AsIMo (space group P63mc, no. 186), I_Mo^{×}, vs. pure elements, 24 atoms/cell / DFT-LDA (remark: doubtful: it includes the strain energy of another functional's geometry) / ΔEf 1.3 eV